{"formula": "SrAg₂InSe₄", "sg": "I4̄2m, tetragonal", "xc": "r²SCAN+rVV10", "electrons per atom (filled shells, Ag 4d)": 9.7, "band centre from the Fermi level (filled shells, Ag 4d) [eV]": -4.18, "electrons per atom (filled shells, In 5s)": 1.0, "band centre from the Fermi level (filled shells, In 5s) [eV]": -6.40, "electrons per atom (filled shells, In 5p)": 1.7, "electrons per atom (filled shells, Se 4p)": 4.8}